Simulation summary

formula	symmetry	system	functional	remark	result
Rh4Pt	I4/m	(100) surface, 9.0 Å film	DFT-LDA	-	average DOS within approximately ±0.2 eV of the Fermi level 1.599 states/eV per atom
zirconium vanadium germanide (ZrVGe)	I4/mmm	-	DFT-LDA	-	average DOS within approximately ±0.2 eV of the Fermi level 0.595 states/eV per atom
intermetallic Co5Pd2	C2/m	-	GGA-PBEsol	-	average DOS within approximately ±0.2 eV of the Fermi level 1.035 states/eV per atom; spin polarization near EF -69.71 %; Voigt–Reuss–Hill shear modulus 90.26 GPa; modulus of elasticity (Hill average) 238.7 GPa; maximum atom-resolved spin moment 1.832 μB; νH 0.322
intermetallic Ba3Au4Cu2	C2/m	(001) face, 8.7-Å-thick slab	r2SCAN+SOC	doubtful	average DOS within approximately ±0.2 eV of the Fermi level 0.328 states/eV per atom
lithium magnesium platinum antimonide (LiMgPtSb)	F-43m	-	r²SCAN	-	average DOS within approximately ±0.2 eV of the Fermi level 0.089 states/eV per atom
FeCu2Al4	I4/mmm	(101) surface, 3.8 Å film	WC	-	average DOS within approximately ±0.2 eV of the Fermi level 0.548 states/eV per atom
Sc6PAs5	C2/m	(010) face, 5.7-Å-thick slab	r2SCAN+D3(BJ)	-	average DOS within approximately ±0.2 eV of the Fermi level 0.365 states/eV per atom
intermetallic Co3NiCu3	R3m	-	r²SCAN	-	average DOS within approximately ±0.2 eV of the Fermi level 0.710 states/eV per atom; spin polarization near EF -61.42 %; maximum atom-resolved spin moment 1.946 μB
intermetallic AuSn2	C2/c	(001) face, 6.4-Å-thick slab	HSE	doubtful	average DOS within approximately ±0.2 eV of the Fermi level 0.490 states/eV per atom
intermetallic MgRh2In	Fm-3m	(110) face, 6.6-Å-thick slab	vdW-DF3-opt1	doubtful	average DOS within approximately ±0.2 eV of the Fermi level 0.686 states/eV per atom
Ti3IrRh2	P4/mmm	-	r²SCAN	-	average DOS within approximately ±0.2 eV of the Fermi level 1.023 states/eV per atom
intermetallic HfPtPd2	I4/mmm	-	BEEF-vdW	-	average DOS within approximately ±0.2 eV of the Fermi level 0.384 states/eV per atom; mean Fermi velocity ⟨vF⟩ 4.965 10⁵ m/s
Ag3Sn	I4/mmm	-	DFT-LDA	-	average DOS within approximately ±0.2 eV of the Fermi level 0.293 states/eV per atom; mean Fermi velocity ⟨vF⟩ 9.127 10⁵ m/s
indium tin telluride (InSn2Te4)	I-42d	(110) face, 11.1-Å-thick slab	HSE	-	average DOS within approximately ±0.2 eV of the Fermi level 0.112 states/eV per atom
intermetallic VMo	Fd-3m	-	mBEEF	-	average DOS within approximately ±0.2 eV of the Fermi level 0.809 states/eV per atom; mean Fermi velocity ⟨vF⟩ 5.491 10⁵ m/s
intermetallic Y3AgZn2	P4/mmm	(110) face, 5.0-Å-thick slab	r2SCAN+D3(BJ)	-	average DOS within approximately ±0.2 eV of the Fermi level 1.225 states/eV per atom
intermetallic Mn2CoAl	P4mm	(110) face, 6.0-Å-thick slab	HSE	-	average DOS within approximately ±0.2 eV of the Fermi level 0.366 states/eV per atom; spin polarization near EF -26.71 %; maximum atom-resolved spin moment 4.179 μB
intermetallic LaRhIn2	Cmcm	(001) face, 7.9-Å-thick slab	optB88-vdW	-	average DOS within approximately ±0.2 eV of the Fermi level 0.706 states/eV per atom
intermetallic Mg4IrPdIn2	P-6m2	-	OFR2	-	average DOS within approximately ±0.2 eV of the Fermi level 0.500 states/eV per atom
intermetallic Ti5TaIn4	P4/mmm	(101) face, 11.7-Å-thick slab	HISS	-	average DOS within approximately ±0.2 eV of the Fermi level 0.526 states/eV per atom
lithium radium silver arsenide (LiRaAgAs2)	I-4m2	-	r2SCAN+SOC	-	average DOS within approximately ±0.2 eV of the Fermi level 0.111 states/eV per atom
Pd8Si2P	C2/m	(110) face, 11.6-Å-thick slab	r²SCAN	-	average DOS within approximately ±0.2 eV of the Fermi level 0.363 states/eV per atom
ordered Mg0.8Zn0.2Ag	-	(110) slab, ~9 Å thick, outermost Mg replaced by In	MVS	doubtful	average DOS within approximately ±0.2 eV of the Fermi level 0.321 states/eV per atom
GdRuSi	P4/nmm	-	r²SCAN	-	average DOS within approximately ±0.2 eV of the Fermi level 0.541 states/eV per atom; spin polarization near EF -14.04 %; maximum atom-resolved spin moment 6.955 μB
intermetallic Ag2Cu7	I4/mmm	(001) face, 15.2-Å-thick slab	HSE	-	average DOS within approximately ±0.2 eV of the Fermi level 0.237 states/eV per atom
intermetallic Ba2SrMg	P4/mmm	(110) face, 9.2-Å-thick slab	GGA-PBEsol	doubtful	average DOS within approximately ±0.2 eV of the Fermi level 1.580 states/eV per atom
hafnium nickel boride (HfNi2B2)	I4/mmm	(100) face, 8.5-Å-thick slab	GGA-PBEsol	-	average DOS within approximately ±0.2 eV of the Fermi level 0.806 states/eV per atom
intermetallic CrRh2	-	(001) slab, ~11 Å thick, outermost Cr replaced by W	GGA-PBEsol	-	average DOS within approximately ±0.2 eV of the Fermi level 0.932 states/eV per atom
K2N2F	C2/m	-	GGA-PBEsol	-	average DOS within approximately ±0.2 eV of the Fermi level 0.452 states/eV per atom; Voigt–Reuss–Hill shear modulus 14.02 GPa; modulus of elasticity (Hill average) 35.76 GPa; νH 0.276; longitudinal sound velocity vl (polycrystalline) 4.434 km/s; shear sound speed (polycrystalline) 2.468 km/s
zirconium ruthenium silicide (ZrRu2Si2)	I4/mmm	-	r2SCAN+SOC	-	average DOS within approximately ±0.2 eV of the Fermi level 0.342 states/eV per atom
manganese vanadium sulfide (MnV2S6)	C2/m	-	optPBE-vdW	doubtful	average DOS within approximately ±0.2 eV of the Fermi level 0.399 states/eV per atom; spin polarization near EF -41.96 %; maximum atom-resolved spin moment 1.802 μB
strontium gold silicide (SrAu3Si2)	C2/m	(100) face, 7.3-Å-thick slab	GGA-PBEsol	-	average DOS within approximately ±0.2 eV of the Fermi level 0.369 states/eV per atom